Computed values

formula, case, method, remark, result
a-SiO₂ surface with OH coverage of 4.1 nm⁻², "etch step (*O)3SiCl + HCl(g) → (*O)2SiCl2 + *OH (HCl breaking the Si-O back bond), reacting Si initially has nearest neighbors O at 1.61, 1.62 and 1.64 Å and Cl at 2.04 Å and loses its bond to the one at 1.64 Å, 1.45 nm² cell", HSE06-D3(BJ)//r²SCAN+rVV10, "not checked against measurements; one patch of a glass that a learned potential made; one site of one small amorphous model; the reference surface relaxed to a lower form; the surface is metastable, as it has a lower form", energy change on adsorption of the intact reactant (negative if bound) -0.46 eV; reaction energy ΔE_r (product relative to isolated reactants) -0.66 eV; reaction energy from separated reactants to product at the most favorable site found -1.07 eV
otherwise H-terminated Si(001)-(2×1), "reaction H2O(g) → OH* + H* (dissociative adsorption) at neighbouring atoms of two dimers in one row (bare Si and bare Si), surface supercell of 2.36 nm²", HSE06-D3(BJ)//r²SCAN+rVV10, not checked against measurements, "energy of adsorption before reaction, with negative values for bound states -0.69 eV; ΔE_rxn from the separated reactants to the product -2.78 eV"
Ge(110)-H surface, "reaction SiH2Cl2(g) + H* → SiHCl2* + H2(g) (exchange with a surface group; the two bonds swap partners) at a surface Ge atom, surface supercell of 1.36 nm²", ωB97M-V//r²SCAN+rVV10 with a CCSD(T) cluster correction, not checked against measurements, "energy of adsorption before reaction, with negative values for bound states -0.27 eV; energy of the separated products relative to the separated reactants -0.36 eV; energy of the adsorbed products relative to the separated reactants, before desorption -0.41 eV; product desorption energy 0.05 eV"
"HfO₂(1̄11) (monoclinic, fluorinated surface, 18.3 F/nm²)", "ligand transfer F* + SOCl2 → Cl* + SOFCl, which hands Cl to a top Hf atom (originally bonded to 5 F and 3 O), cell area 1.31 nm²", HSE06-D3(BJ)//r²SCAN+rVV10, "not checked against measurements; the starting site has a lower form; the surface is metastable, as it has a lower form", energy of adsorption before the reaction step (negative if bound) -0.83 eV
GaAs(110) surface terminated by one OH per top-layer Ga and one H per top-layer As, "reaction O-H* + SiMe3(NMe2) → O-SiMe3* + HNMe2 (first ligand exchange), surface supercell of 1.35 nm²", RPBE//r²SCAN+rVV10, not checked against measurements, "energy of adsorption before reaction, with negative values for bound states 0.21 eV; energy of the separated products relative to the separated reactants -0.52 eV; energy of the adsorbed products relative to the separated reactants, before desorption -0.32 eV; product desorption energy -0.19 eV"
clean Ru(0001), "reaction BH3 → BH2* + H* (dissociative adsorption), surface supercell of 1.01 nm²", r²SCAN+rVV10, not checked against measurements, "energy of adsorption before reaction, with negative values for bound states -3.29 eV; ΔE_rxn from the separated reactants to the product -3.22 eV"
clean InP(110) slab, "etch step HBr(g) → Br (on 1 In) + H (on 1 P) (HBr splitting its H-Br bond, starting over In and P), cell area 1.47 nm²", RPBE//r²SCAN+rVV10, not checked against measurements, energy of adsorption before the reaction step (negative if bound) 0.03 eV; ΔE from the separated reactants to the product -1.01 eV; reaction energy of the same dissociation from separated reactants to the lowest-energy product found (bonding may differ from the equation) -1.16 eV
LaF₃(0001) facet, "ligand transfer F* + TiCl4 → Cl* + TiFCl3, which hands Cl to a top La atom (originally bonded to 9 F), cell area 1.33 nm²", rev-vdW-DF2//r²SCAN+rVV10, not checked against measurements, energy of adsorption before the reaction step (negative if bound) -0.99 eV